We ran r²SCAN on an O atom (bonded to 1 In and 2 Ga; 3.78 Å from the defect) at interstitial H (charge -1; as a hydroxyl; nearest metals Ga at 2.5 Å, In at 2.7 Å, In at 3.0 Å, Ga at 3.1 Å and Zn at 3.1 Å) in amorphous In-Ga-Zn oxide (In:Ga:Zn = 1:2:1) (remark: such values missed their lab check; a learned potential made the glass; it may ionize in a larger cell; metals trap two of the electrons, and in HSE06 such forms are almost never as stable as charge +1) and found that its ¹⁷O quadrupolar coupling constant C_Q is 5.33 MHz and its asymmetry parameter η of the electric field gradient tensor is 0.81.
When the etch step CF4(g) → CF3 (on 1 O) + F (on 1 Ge) (CF4 breaking its C-F bond) on clean rutile-type GeO2(110) (1.07 nm² surface cell) is calculated with r2SCAN+rVV10 (remark: not checked against measurements; sensitive to the slab's thickness), the adsorption energy of the pre-reaction complex (negative if exothermic) is -0.44 eV and the E(product) − E(separated reactants) is -1.56 eV.
When a Janus monolayer of SnS-type Sn2STe with the SnS half above and the SnTe half below (relaxed from a polar start) is calculated with r²SCAN (remark: not checked against measurements), the calculated bandgap energy is 1.14 eV.
When the fragmentation of adsorbed Al(C2H5)2Cl into Al(C2H5)Cl and C2H5 adspecies on Al-terminated Ni2Al3(10-11) is calculated with rev-vdW-DF2 (remark: this method missed its lab check), the activation barrier relative to the adsorbed reactant is 0.19 eV and the energy of the activated complex relative to the reactant in the gas phase is -1.65 eV.
When the reaction O-Cu(hfac)* + H2O → O-Cu(OH)* + Hhfac (co-reactant's ligand exchange; following O-H* + Cu(hfac)2 → O-Cu(hfac)* + Hhfac; the grafted Cu is bonded to one O of the surface) on alpha-cristobalite SiO2 (101) surface, single silanol coverage 4.9 /nm² (1.63 nm² surface cell) is calculated with transition-state theory on ωB97M-V//r2SCAN+rVV10 (remark: r2SCAN+rVV10 missed its lab check on barriers; a higher saddle may lie on the way; the products lie above the transition state), the log10 of the gas-surface reaction rate in s⁻¹ per free site at a reactant gas pressure of 1 Torr and 200 °C is -2.8, the log10 of the gas-surface reaction rate in s⁻¹ per free site at a reactant gas pressure of 1 Torr and 300 °C is -2.0, the log10 of the gas-surface reaction rate in s⁻¹ per free site at a reactant gas pressure of 1 Torr and 400 °C is -1.4, the common logarithm of the rate constant in s⁻¹ for the adsorbed reactant to cross the barrier at 100 °C is -5.5, the common logarithm of the rate constant in s⁻¹ for the adsorbed reactant to cross the barrier at 200 °C is -1.6 and the common logarithm of the rate constant in s⁻¹ for the adsorbed reactant to cross the barrier at 300 °C is 1.0.
We ran PBE0-D3(BJ)/SMD//B3LYP-D4 with no outer waters on the aqueous conversion of [In(C6H18N4)(H2O)2]³⁺ (distorted octahedral, singlet, ligand bound by 4 amine N) to [In(C6H19N4)(OH)(H2O)2]³⁺ (octahedral, singlet, ligand bound by 3 amine N, protonated at amine N) (balanced by liquid water; ligand, in any protonation state: triethylenetetramine) (remark: not checked against measurements) and found that its standard-state Gibbs free energy change (25 °C) is 7.9 kJ mol⁻¹.
When the W(110)/w-AlN(0001)/W(110) capacitor in short circuit (8 cation planes thick, bcc W strained to fit the film, abrupt single-domain model, polarized from bottom to top, with one N vacancy in the outermost layer at the bottom interface, one per 42 Å², neutral cell) is calculated with PBEsol with a finer k-mesh on r2SCAN+rVV10 geometries (remark: not checked against measurements), the vacancy creation energy referred to N2 at 0 K, with no correction is 2.61 eV.
We ran r2SCAN+rVV10 on an initially uncovered monoclinic-phase WO3 (001) facet following adsorption of 2.8 HF per square nanometre (1.08 nm² surface cell) and found that its back bonds broken per computational cell is 0.
When the decomposition of O3* into O2* and O* over Rh(211) with MeCp preadsorbed at 1.7 × 10¹⁴ cm⁻² (surface cell area 1.78 nm²) is calculated with RPBE//rev-vdW-DF2 (remark: an adsorbed state may be short-lived; it may split as it lands; the layer has a lower arrangement that the search missed; no saddle was found on the path), the maximum energy along the proposed reaction path, relative to the adsorbed reactant is 0.28 eV.
We ran HSE on Ti on Mg's site next to a vacancy of O in MgO in Fm-3m (charge -1, spin 3/2, about C4v symmetry, nucleus: O with 5 Mg at 2.07 to 2.09 Å and 1 Ti at 2.36 Å, 2.36 Å from the atom with the most spin) and found that its ¹⁷O hyperfine coupling (A_xx + A_yy + A_zz)/3 is 0.58 MHz, its anisotropic ¹⁷O hyperfine coupling constant b (A∥ = a + 2b) is 0.15 MHz, its C_Q(¹⁷O) is -0.14 MHz, its η_Q is 0.00 and its Voronoi atomic spin population ρ is 0.022 electrons.
We ran r2SCAN+rVV10 on the band of the antisymmetric N-C stretch of CH2 bonded to C and N (mixed with the rock of CH3 bonded to C; rock of CH2 bonded to C and N; 6 modes per cell) at the reacting site after the step Si-H* + Hf(NEt2)4 → Si-Hf(NEt2)3* + HNEt2 on H-saturated Si(100)-2×1 (two H per dimer, one on each Si) (cell area 1.2 nm²) (remark: the product may have lower forms) and found that its intensity-weighted average harmonic wavenumber is 1184 1/cm and its harmonic freq. (deuterated, H → D) is 1117 1/cm.
We ran r2SCAN on HSE06 geometries on the C-Ti pair (CO–TiHf) in HfO2 in #29 (charge +1, spin 1/2, on the O site with 3 Hf at a mean 2.10 Å, about C1 symmetry, nucleus: Hf with 7 O at 2.09 to 2.27 Å, 3.11 Å from the atom with the most spin) (remark: hardly checked against measurements for such a metal; this charge is never the stable one; the electron may be partly the host's own; the isotropic part lacks core polarization) and found that its Hf-177 isotropic HFCC is 19.5 MHz and its ¹⁷⁷Hf anisotropic hyperfine parameter b (A∥ = a + 2b) is 1.35 MHz.
We ran r2SCAN on HSE06 geometries on the Hf-N pair (HfAl–NO) in α-Al2O3 (charge -1, spin 1/2, about C1 symmetry, nucleus: N with 3 Al at 1.82 to 1.92 Å and 1 Hf at 2.05 Å, part of the defect, 2.05 Å from the atom with the most spin) and found that its e²Qq/h (¹⁴N) is -1.28 MHz and its Voronoi atomic spin population ρ is 0.001 electrons.
When an In atom (bonded to 5 O; 3.48 Å from the defect) at an O vacancy holding one H (charge -1; as H on metal; the missing O was bonded to 3 In; nearest metals In at 1.9 Å, In at 2.0 Å, In at 2.4 Å, In at 3.0 Å and Ga at 3.5 Å) in amorphous mixed oxide of indium, gallium and zinc in the atomic proportions 3:2:1 is calculated with r²SCAN (remark: not checked against measurements; a learned potential made the glass; metals trap two of the electrons, and in HSE06 such forms are almost never as stable as charge +1; without the cell's charged background, about 0.2 eV higher per unit of positive charge; with the core hole its sign may differ), the initial-state contribution to the In 1s binding energy shift from the average over In atoms in the defect-free film is -0.06 eV and the initial-state In 1s core-level binding energy shift relative to the same atom in the defect-free structure is -0.01 eV.
When perovskite BaTiO3 with 3 La for Ba and 3 Al for Ti in 8 formula units (one quasi-random cell, stress-free, space group Cm, pseudocubic axes a ≤ b ≤ c) is calculated with r2SCAN+rVV10 (remark: not checked against measurements; the cell is polar, so this may be a frozen ferroelectric's response; includes local shifts around the defects), the ionic polarization calculated from formal charges is 2.8 μC/cm².
When S diffusion toward the bulk at the Sc-terminated ScSi(010) surface (axes c < a < b, 1.7 S atoms/nm², from its most stable site up to 2.15 Å deep to that 2.15 to 4.3 Å deep) is calculated with r2SCAN+rVV10 on rescaled rev-vdW-DF2 geometries (remark: not checked against measurements; run without spin, though it may be magnetic; metastable, as a structure with a displaced host atom lies over 1 eV lower; a whole plane shifted sideways, so it may depend on the slab's size; a lower route may have been missed; the saddle leads to a state with a displaced host atom; not the effective barrier, as the route passes a lower minimum that would trap the atom), the transition-state energy relative to the initial state, excluding zero-point energy is 0.02 eV.
We ran PBE0-D3(BJ)/SMD//B3LYP-D4 on Si–N bond cleavage by aqueous OH⁻ in the silicon nitride cluster model Si(NH2)2F-NHSiH3 (plus 6 explicit H2O, etchant conc. 1 M, proceeding associatively) (remark: this method missed its lab check) and found that its Gibbs free energy of association of the separated reactants into the reactant complex at 25 °C is 21.8 kJ mol⁻¹, its relative Gibbs energy of TS1 (Si-O bond forming and H transfer, 25 °C, separated reactants taken as zero) is 47.3 kJ mol⁻¹, its relative Gibbs energy of intermediate 1 (adduct, 25 °C, separated reactants = 0) is -14.0 kJ mol⁻¹, its relative Gibbs energy of TS2 (hydrogen transfer, 25 °C, separated reactants as zero) is 13.6 kJ mol⁻¹, its free energy of intermediate 2 (an adduct) with respect to the isolated reactants at 25 °C is 15.1 kJ mol⁻¹ and its relative Gibbs energy of the post-reaction complex (25 °C, separated reactants as zero) is -47.2 kJ mol⁻¹.
When Ba on B's site in Al7BN8 in Cm (an ordered alloy, in the growth that favours it most, with chemical potentials relative to the elements of -1.12 eV for Ba and -1.72 eV for B) is calculated with r2SCAN with HSE06 band edges (remark: the host itself is unstable; the chemical potentials are unsure; the defect may not keep this charge in a larger cell; an unsure finite-size correction; not checked against measurements), the formation energy in the +3 charge state with the Fermi level at the valence band maximum is 2.25 eV.
We ran PBEsol on r2SCAN geometries on Ga interstitial migration in Ta5N6 in #193 (remark: not checked against measurements; may be a little too low, as the path may rely on the cell's periodic images) and found that its in-plane migration barrier, (001) plane is 4.06 eV, its upper limit on the migration energy for diffusion in all three dimensions is 6.18 eV and its transition-state solution energy of Ga, highest saddle, vs. elemental bulk Ga is 7.00 eV.
We ran transition-state theory on HSE06-D3(BJ)//r2SCAN+rVV10 on the ligand transfer O* + BF3 → O-BF2* + F*, which hands F to a top Y atom (originally bonded to 5 O) on bare (111) facet of bixbyite-structured Y2O3 (1.94 nm² surface cell) (remark: not checked against measurements; the ligand ends on another atom) and found that its lg(k/s⁻¹) at 150 °C, reactant already adsorbed is 7.1, its lg(k/s⁻¹) at 250 °C, reactant already adsorbed is 8.4 and its lg(k/s⁻¹) at 350 °C, reactant already adsorbed is 9.3.
When a recoiling F atom in AlF3 (α-AlF3 structure, bonded to 2 Al, 176-atom cell at 0 K, kicked along [-0.74 -0.26 1 0.58], 97° from pointing at a bonded neighbour, on a line that passes 0.1 Å from the F atom 2.9 Å ahead, one trajectory after a recoil of 24.8 eV) is calculated with r2SCAN molecular dynamics, the distance of the primary knock-on atom (PKA) from its initial position at 30.03 fs is 1.95 Å, the distance of the primary knock-on atom (PKA) from its initial position at 44.87 fs is 1.97 Å, the distance of the primary knock-on atom (PKA) from its initial position at 68.73 fs is 2.54 Å, the distance of the primary knock-on atom (PKA) from its initial position at 102.62 fs is 3.27 Å, the distance of the primary knock-on atom (PKA) from its initial position at 152.5 fs is 2.95 Å and the distance of the primary knock-on atom (PKA) from its initial position at 229.64 fs is 2.95 Å.
When the Mg-S pair (MgGa–SO) in monoclinic Ga2O3 (charge +3, on the O site with 3 Ga at 1.84 to 1.94 Å and the Ga site with 6 O at 1.94 to 2.07 Å, atom: O with 1 S at 1.61 Å, 1 Ga at 1.94 Å and 1 Mg at 2.20 Å, 1.6 Å from the defect) is calculated with r2SCAN ΔSCF (remark: such values missed their lab check), the ΔE_B(O 1s) relative to the same site in the perfect lattice is 3.09 eV, the O 1s core-level binding energy shift relative to the average over O sites in the perfect crystal is 2.86 eV, the O 1s initial-state CLS vs. the equivalent site in defect-free bulk is 3.02 eV and the screening contribution to the O 1s binding-energy shift with respect to the corresponding site in the pristine crystal is 0.07 eV.
We ran PBEsol on r2SCAN+rVV10 geometries on a shorted capacitor of polar (Pca21) Hf0.5Zr0.5O2 (001) between Ta(110) electrodes (8 cation planes thick, ordered alloy, bcc Ta strained to fit the film, abrupt single-domain model, polarization counted from cubic fluorite, polarized from bottom to top, with one O moved from the film's outermost layer into the electrode at the top interface, one per 79 Å², neutral cell) (remark: the same calculation in r2SCAN+rVV10 missed its lab check) and found that its energy cost of moving the O atom from the film into the electrode is 0.91 eV.
We ran ωB97M-V/C-PCM//B3LYP-D4 with no outer waters on the aqueous equilibrium [Ge(C2H4NO2)(OH)4]⁻ + C2H5NO2 ⇌ [Ge(C2H4NO2)2(OH)3]⁻ + H2O (ligand, in any protonation state: glycinate) (remark: not checked against measurements, and ωB97M-V/SMD's mean absolute error on binding constants is 9.3 log units) and found that its decadic logarithm of K_eq at 25 °C is 2.4.